First-principles data

Crystal, Space group, Method, Density [g/cm³], Energy above competing phases [meV/atom], States at Fermi level [per eV per atom]
HoLi2Si2, I4/mmm, DFT-r2SCAN, 4.38, 23, 0.23